Simulation summary

Y2Au4Ga3Ge (#115); r²SCAN; unscreened Drude plasma energy 5.57 eV; lowest bare plasma energy over all polarisations 5.19 eV; position of the lowest plasmon resonance 13.60 eV; plasmonic quality factor −ε1/ε2 at 633 nm 0.46; percentage of solar radiation absorbed by an opaque slab 37 %; VLT (10 nm film) 31 %
Ni2RhZnC (#123); r²SCAN; unscreened Drude plasma energy 3.72 eV; lowest bare plasma energy over all polarisations 3.51 eV; position of the lowest plasmon resonance 15.86 eV; percentage of solar radiation absorbed by an opaque slab 45 %; VLT (10 nm film) 29 %; width of the energy range where the principal components of Re ε differ in sign 0.00 eV
BaAg2GaGe (#129); r²SCAN; unscreened Drude plasma energy 4.54 eV; lowest bare plasma energy over all polarisations 3.72 eV; position of the lowest plasmon resonance 11.18 eV; plasmonic quality factor −ε1/ε2 at 633 nm 0.71; percentage of solar radiation absorbed by an opaque slab 36 %; VLT (10 nm film) 43 %
Y3IrGa5 (P-62m); r²SCAN; unscreened Drude plasma energy 3.11 eV; lowest bare plasma energy over all polarisations 2.97 eV; position of the lowest plasmon resonance 14.48 eV; percentage of solar radiation absorbed by an opaque slab 49 %; VLT (10 nm film) 19 %; width of the energy range where the principal components of Re ε differ in sign 0.00 eV
LaBi2Cu2O4Se2 (#139); r²SCAN+rVV10; unscreened Drude plasma energy 1.82 eV; lowest bare plasma energy over all polarisations 0.23 eV; position of the lowest plasmon resonance 1.06 eV; width Δ(ħω) of the transparency band above the plasmon 0.79 eV; percentage of solar radiation absorbed by an opaque slab 72 %; VLT (10 nm film) 66 %
Sr2LaPtO6 (#225); r²SCAN; unscreened Drude plasma energy 1.83 eV; position of the lowest plasmon resonance 0.89 eV; width Δ(ħω) of the transparency band above the plasmon 0.78 eV; percentage of solar radiation absorbed by an opaque slab 83 %; VLT (10 nm film) 92 %; mean ε2 over 800–2500 nm (interband only, no Drude term) 0.30
MnRuRhGa (#216); r²SCAN; unscreened Drude plasma energy 3.52 eV; position of the lowest plasmon resonance 17.09 eV; percentage of solar radiation absorbed by an opaque slab 44 %; VLT (10 nm film) 20 %; mean ε2 over 800–2500 nm (interband only, no Drude term) 33
aluminium (#166); r²SCAN; unscreened Drude plasma energy 11.69 eV; lowest bare plasma energy over all polarisations 11.46 eV; position of the lowest plasmon resonance 16.03 eV; plasmonic quality factor −ε1/ε2 at 633 nm 3.2; percentage of solar radiation absorbed by an opaque slab 8 %; VLT (10 nm film) 8 % [measured: Al (Fm-3m): plasma energy 15.1 eV (Drude plasma energy)]